Computed values

RPBE//r2SCAN+rVV10 run on initially bare Co(0001), after adsorbing 9.5 Cl per nm², reaction 1/2 Cl2(g) → Cl(surface), 0.63 nm² cell (remark: r2SCAN+rVV10 missed its lab check) finished: average reaction energy from zero to this coverage = -1.39 eV, mean ΔE_rxn from 6.3 nm⁻² up to this coverage = -0.47 eV
r2SCAN on r2SCAN+rVV10 geometries run on hydroxylated monoclinic ZrO2(001) surface (7.5 bridging OH/nm²), surface Zr atom (bonded to 6 O, and to N of the adsorbate; 1.0 Å below the adsorbate-free surface's top heavy atom) beside the adsorbed product of the step O-H* + O-Hf(C5H5)(NMe2)2* → (O)2Hf(C5H5)(NMe2)* + HNMe2 (earlier: HfCp(NMe2)3 binds at O-H and loses NMe2 as HNMe2), 0.93 nm⁻² coverage (remark: the product may have lower forms) finished: ground-state Bader charge of Zr = 2.64 e, final-state partial charge on Zr from Bader analysis, including the charge of the core hole = 2.66 e
r2SCAN on r2SCAN+rVV10 geometries run on clean GaN(10-10) surface, surface Ga atom (bonded to 3 N, and to Ru of the adsorbate; 0.3 Å above the adsorbate-free surface's top heavy atom) beside intact adsorbed RuCp2, 1.01 nm⁻² coverage (remark: partly dissociated, with a bond stretched by over 18%) finished: ground-state Bader charge of Ga = 1.24 e, final-state partial charge on Ga from Bader analysis, including the charge of the core hole = 1.38 e
optB88-vdW//rev-vdW-DF2 run on the reaction Al(CH3)3Cl* → Al(CH3)3* + Cl* on Rh(100) (remark: this method puts whole depositions too far uphill) finished: reaction energy relative to isolated adsorbed species, without coadsorbate interactions = -1.20 eV